Calculated properties

BaSr2O3 (space group P-3m1) by RPBE → electron effective mass 0.54 m_0